Within r2SCAN + a wind-force scattering model, the hop of a single V impurity into an adjacent Ag vacancy in cubic silver in No. 225 (jump vector (0, 0.5, 0.5) in fractional coordinates, jump length 2.9 Å) (remark: this method missed its lab check; rough, as its electronic state may switch along the path; the functionals differ widely; not relaxed in its magnetic state) is found to have an electron-wind coefficient K, the wind's effective charge times the resistivity (negative if pushed along the electron flow) (current along the jump) of -357 μΩ cm. The Sn solute–vacancy exchange jump into a neighboring Au site of cubic gold in No. 225 (jump vector (0, 0.5, 0.5) in fractional coordinates, jump length 2.92 Å) was studied in LAK + a wind-force scattering model (remark: the same calculation in r2SCAN missed its lab check), where its electron-wind coefficient K, the wind's effective charge times the resistivity (negative if pushed along the electron flow) (current along the jump) equals -366 μΩ cm.